Within r2SCAN, LaBiO3 [R-3] is found to have an ε_inf of 4.87, an ε_ion of 21.2, a real part of the refractive index of 2.21, a birefringence of 0.082, a reflectivity below the band gap of 0.142 and an optical polarizability of 11.6 Å³ per formula unit. Within r2SCAN, CaTi5O11 [Pnma] is found to have an ε_inf of 5.25, an ε_ion of 26.1, a real part of the refractive index of 2.29, a birefringence of 0.061, a reflectivity below the band gap of 0.154 and an optical polarizability of 28.2 Å³ per formula unit. Within HSE06, Tm2S3 [R-3c] is found to have an ε_inf of 5.37, a real part of the refractive index of 2.32, a birefringence of 0.011, a reflectivity below the band gap of 0.158 and an optical polarizability of 17.1 Å³ per formula unit. ScSnO2F [P4mm] was studied in HSE06, where its ε_inf equals 4.20, its real part of the refractive index equals 2.05, its birefringence equals 0.138, its reflectivity below the band gap equals 0.119 and its optical polarizability equals 9.06 Å³ per formula unit. Within r2SCAN, calcium pyroniobate [Cmc21] is found to have an ε_inf of 4.38, an ε_ion of 31.3, a real part of the refractive index of 2.09, a birefringence of 0.103, a reflectivity below the band gap of 0.125 and an optical polarizability of 18.1 Å³ per formula unit. Experimentally, Ca2Nb2O7 (P21) has a refractive index of 1.97 (single crystal, least principal value). Within HSE06, KNaGeO3 [Pna21] is found to have an ε_inf of 2.61, a real part of the refractive index of 1.61, a birefringence of 0.012, a reflectivity below the band gap of 0.055 and an optical polarizability of 7.28 Å³ per formula unit. Within HSE06, BaScS2F [P4/mmm] is found to have an ε_inf of 5.00, a real part of the refractive index of 2.24, a birefringence of 0.350, a reflectivity below the band gap of 0.146 and an optical polarizability of 14.8 Å³ per formula unit. Within r2SCAN+U and HSE06, CoFeCrO4 [Imma] is found to have an ε_inf of 5.22, an ε_ion of 5.23, a real part of the refractive index of 2.29, a birefringence of 0.110, a reflectivity below the band gap of 0.153 and an optical polarizability of 10.2 Å³ per formula unit. MoTeO6 [R-3] was studied in r2SCAN, where its ε_inf equals 6.30, its ε_ion equals 47.6, its real part of the refractive index equals 2.51, its birefringence equals 0.071, its reflectivity below the band gap equals 0.185 and its optical polarizability equals 14.7 Å³ per formula unit. potassium manganate(VII) [Pnma] was studied in r2SCAN (remark: has imaginary modes), where its ε_inf equals 2.85, its real part of the refractive index equals 1.69, its birefringence equals 0.039, its reflectivity below the band gap equals 0.065, its optical polarizability equals 8.55 Å³ per formula unit and its highest polar LO phonon frequency equals 1033 cm^-1. In experiments on it, the refractive index is 1.59 (orthorhombic, H0_2, at 589 nm). CsCuS4 [P212121] was studied in HSE06, where its ε_inf equals 4.49, its real part of the refractive index equals 2.12, its birefringence equals 0.500, its reflectivity below the band gap equals 0.129 and its optical polarizability equals 19.6 Å³ per formula unit. Within r2SCAN+U and HSE06, SnVO4 [I41md] is found to have an ε_inf of 5.41, an ε_ion of 138, a real part of the refractive index of 2.33, a birefringence of 0.051, a reflectivity below the band gap of 0.159 and an optical polarizability of 9.35 Å³ per formula unit. Within HSE06, SrCuF4 [Cmc21] is found to have an ε_inf of 2.29, a real part of the refractive index of 1.51, a birefringence of 0.057, a reflectivity below the band gap of 0.042 and an optical polarizability of 5.88 Å³ per formula unit. Within HSE06, Rb2ThF6 [P-62m] is found to have an ε_inf of 2.22, a real part of the refractive index of 1.49, a birefringence of 0.026, a reflectivity below the band gap of 0.039 and an optical polarizability of 10.8 Å³ per formula unit. Within r2SCAN+U and HSE06, InMoO4 [P21/c] is found to have an ε_inf of 5.67, an ε_ion of 17.9, a real part of the refractive index of 2.38, a birefringence of 0.083, a reflectivity below the band gap of 0.167 and an optical polarizability of 10.5 Å³ per formula unit. Ba2Cu2CoO2S2 [I4/mmm] was studied in r2SCAN and PBEsol+U, where its ε_inf equals 7.58, its ε_ion equals 10.0, its real part of the refractive index equals 2.75, its birefringence equals 0.113, its reflectivity below the band gap equals 0.218 and its optical polarizability equals 25.5 Å³ per formula unit.